DFT results

With r²SCAN with HSE06 band edges, we obtain for a silicon-on-phosphorus antisite in BaP₁₀Si₇ (P1, No. 1) (1a (0.92, 0.64, 0.17)) (remark: further charges may be stable) an E(+/-) - E_VBM of 0.90 eV and an E_CBM - E(+/-) of 0.48 eV.
Calculations on the silicon-silicon pair (Si_Al–Si_Al) in θ-Al₂O₃ with r2SCAN meta-GGA yield an E(2+/0) - E_VBM of 4.44 eV and an E(0/2-) - E_VBM of 5.48 eV.
With HSE06 hybrid DFT, we obtain for a nitrogen-on-silicon antisite in Ba₂N₈Si₅ (Pmn2₁, No. 31) (2a (0, 0.95, 0.69)) (remark: further charges may be stable) an E(+/0) - E_VBM of 1.06 eV, an E_CBM - E(+/0) of 3.07 eV, an E(0/-) - E_VBM of 3.11 eV and an E_CBM - E(0/-) of 1.02 eV.
With r2SCAN meta-GGA, we obtain for the vacancy-boron pair (V_N–B_N) in h-BN (P6₃/mmc, No. 194) an E(+/0) - E_VBM of 1.55 eV.
With r²SCAN+rVV10 with HSE06 band edges, we obtain for Li on Mg's site in BaMg2P2 (P-3m1) (remark: further charges may be stable) an E(0/-) - E_VBM of 0.26 eV and an E_CBM - E(0/-) of 1.53 eV.
With r²SCAN with HSE06 band edges, we obtain for hydrogen in an interstitial position in As₃Ga₅S₃ (Pmm2, No. 25) an E(+/-) - E_VBM of 1.47 eV and an E_CBM - E(+/-) of 0.24 eV.
Calculations on a nitrogen interstitial in Mg₂N₃Ta (C2/m, No. 12) with HSE06 hybrid DFT yield an E(2+/+) - E_VBM of 0.65 eV, an E_CBM - E(2+/+) of 1.48 eV, an E(+/-) - E_VBM of 1.28 eV and an E_CBM - E(+/-) of 0.85 eV.
With r2SCAN meta-GGA, we obtain for Be on Ga's site next to N on O's site in β-Ga2O3 (C2/m) (remark: Be_Ga–N_O(+2) has rearranged away from the named sites; the host may rearrange around Be_Ga–N_O(+2); Be_Ga–N_O(+1) is lower with its parts further apart) an E(2+/+) - E_VBM of 0.78 eV.
With r²SCAN+rVV10 with HSE06 band edges, we obtain for oxygen incorporated on the phosphorus sublattice in CdIn₄P₄Se (R3m, No. 160) (3a (0, 0, 0.05)) an E(+/0) - E_VBM of 1.16 eV and an E_CBM - E(+/0) of 0.09 eV.
Calculations on interstitial Mo in wurtzite AlN (P63mc) with r²SCAN with HSE06 band edges (remark: further charges may be stable) yield an E(4+/3+) - E_VBM of 0.74 eV, an E_CBM - E(4+/3+) of 4.85 eV, an E(3+/2+) - E_VBM of 2.24 eV, an E_CBM - E(3+/2+) of 3.36 eV, an E(2+/+) - E_VBM of 2.48 eV and an E_CBM - E(2+/+) of 3.11 eV.
Calculations on hydrogen in an interstitial position in BeHg₄Se₅ (I-4, No. 82) with HSE06 hybrid DFT yield an E(+/0) - E_VBM of 0.62 eV and an E_CBM - E(+/0) of 0.00 eV.
Calculations on an oxygen interstitial in H₃NO₆Sr₂ (P-62m, No. 189) with r²SCAN with HSE06 band edges yield an E(+/0) - E_VBM of 1.06 eV, an E_CBM - E(+/0) of 3.68 eV, an E(0/2-) - E_VBM of 3.46 eV and an E_CBM - E(0/2-) of 1.29 eV.